First-principles data

1. InAs (F-43m) with Be replacing 1.56% of the In atoms (2.8×10²⁰ cm⁻³), without spin-orbit coupling, r2SCAN+rVV10 cell size and shape kept as before doping, periodically spaced neutral dopants: DFT-r2SCAN (remark: not checked against measurements) ΔE$_{V}$ on doping (host-core aligned) 0.016 eV, remaining spectral weight at the top of the valence band 99 %, atom-projected weight of Be at the valence band edge E$_{V}$ 0.2 %, host-core-aligned shift of the conduction band minimum (CBM) with doping 0.035 eV, CBM spectral weight 100 %, fraction of the conduction band edge state on beryllium 0.5 %
2. subsurface interstitial N under the Al-terminated θ-CuAl2(001) surface, the most weakly bound atom of an adsorbed layer of 9.6 N atoms/nm² (7 per cell), with the others left on the surface, most stable site 2.15 to 4.3 Å deep: RPBE on rescaled rev-vdW-DF2 geometries (remark: the same calculation in rev-vdW-DF2 missed its lab check on pure metals; the layer reconstructs the surface, and other reconstructions may be lower; a whole plane shifted sideways, so it may depend on the slab's size; metastable, as a structure with another adatom moved lies lower; reference state: metastable, as a structure with another adatom moved lies lower) E − E(N on surface) -0.37 eV
3. a-InGaZnO$_{4}$ (cooling rate 3 K/ps), O atom (bonded to 1 In, 1 Ga and 2 Zn; 2.89 Å from the defect) at an O vacancy holding one H (charge -1; as H on metal; the missing O was bonded to 1 Ga and 2 Zn; nearest metals Ga at 1.8 Å, Zn at 2.0 Å, Zn at 2.7 Å, Ga at 3.0 Å and Ga at 3.3 Å): HSE06 on r2SCAN geometries (remark: such values missed their lab check; a learned potential made the glass; metals trap two of the electrons, and in HSE06 such forms are almost never as stable as charge +1; includes a lasting rearrangement of the glass) electric quadrupole coupling constant C_Q of the O-17 nucleus -2.39 MHz
4. shorted MIM capacitor with a wurtzite Al$_{0.67}$Sc$_{0.33}$N(0001) dielectric and Al(111) electrodes, 8 cation planes thick, ordered alloy with zigzag chains of the rarer cation, fcc Al strained to fit the film, abrupt single-domain model, with 2/3 N added for each outermost cation at its top interface, at the top electrode: TASK on r2SCAN+rVV10 geometries (remark: the same calculation in r2SCAN+rVV10 missed its lab check; an electrode reconstructed; includes any change in the interface's bonding) ΔΦ$_{B}$ for electrons (P away from electrode − P toward electrode) 0.03 eV
5. breakup of surface-bound CH$_{3}$N into surface-bound CH$_{3}$ and N fragments on (021)-oriented, Si-terminated C49 TiSi$_{2}$ (crystal axes chosen so that a < c < b): r2SCAN+rVV10//rev-vdW-DF2 (remark: not checked against measurements) surface reaction energy ΔE, each adsorbate in its own cell -0.93 eV
6. bare Cu(111), ordered monolayer of the sulfonic acid C4H10O3S (R-SO3H → RSO3* + ½ H2, R = butyl): rev-vdW-DF2 (remark: not checked against measurements; a small difference, which magnifies errors) differential reaction energy per molecule from 3.64 to 4.55 molecules/nm² (negative = favorable) -1.6 eV, differential reaction energy per molecule from 4.55 to 5.21 molecules/nm² (negative = favorable) -0.6 eV
7. a-SiO$_{2}$ surface, F surface density 4.1 nm⁻², etch step (*O)2SiF2 + Cl(g) → (*O)SiClF2 + *O• (Cl• breaking the Si-O back bond, from the Si side; once the site has reacted with 1 HF), Si site, starting bonds (Å): F 1.56, F 1.57, O 1.60, O 1.60, cell 1.45 nm²: r2SCAN+rVV10 (remark: one patch of a glass that a learned potential made; one site of one small amorphous model; the surface is metastable, as it has a lower form) d(Si–Cl) of the new bond in the product 2.04 angstrom
8. Langmuir–Hinshelwood reaction between Al(N(CH3)2)2* and TiI4* giving Al(N(CH3)2)2I* and TiI3* on an Al-terminated γ-TiAl(110) slab: RPBE//rev-vdW-DF2 (remark: this method puts whole depositions too far uphill; may include the slab's own magnetism; an adsorbed state has a lower form, perhaps behind a barrier) surface reaction energy ΔE, each adsorbate in its own cell -1.05 eV
9. gold atom replacing sulfur in a free-standing 2H-WS$_{2}$ monolayer: DFT-HSE06 (remark: such sites, shapes and spins missed their lab check) spin magnetic moment per supercell, charge state +1 0.0 μB, shortest Au–W interatomic distance at charge +1 2.74 angstrom, Au Bader charge, charge state +1 -0.16 e, spin magnetic moment per supercell, charge state 0 1 μB, shortest Au–W interatomic distance at charge 0 2.71 angstrom, Au Bader charge, charge state 0 -0.21 e
10. aqueous conversion of [Ni(C2H7NO)(H2O)4]²⁺ (octahedral, triplet, ligand bound by 1 alcohol OH and 1 amine N, protonated at coordinated alcohol O) to [Ni(C2H7NO)(H2O)5]²⁺ (octahedral, triplet, ligand bound by 1 amine N, protonated at alcohol O), balanced by liquid water; ligand, in any protonation state: ethanolamine: LC-ωPBE-D3(BJ)/SMD//B3LYP-D4 with no outer waters (remark: not checked against measurements) change in standard Gibbs free energy at 25 °C 24.1 kJ/mol
11. isolated neutral F–F diatomic system, lowest-energy electronic state found: scalar-relativistic r2SCAN energy difference ΔE between the second-lowest and lowest electronic configurations found at a separation of 0.2 Å 0.91 eV, energy difference ΔE between the second-lowest and lowest electronic configurations found at a separation of 0.25 Å 0.48 eV, energy difference ΔE between the second-lowest and lowest electronic configurations found at a separation of 0.3 Å 0.53 eV, energy difference ΔE between the second-lowest and lowest electronic configurations found at a separation of 0.4 Å 0.73 eV, energy difference ΔE between the second-lowest and lowest electronic configurations found at a separation of 0.45 Å 0.44 eV, energy difference ΔE between the second-lowest and lowest electronic configurations found at a separation of 0.5 Å 0.77 eV
12. β-silicon nitride, H–C complex (H$_\text{i}$–C$_\text{Si}$), charge +1, C1 symmetry, local vibrational mode: the 3rd highest of 5, shared by the defect's C and H: RPBE at r2SCAN's lattice harmonic frequency 1198 cm⁻¹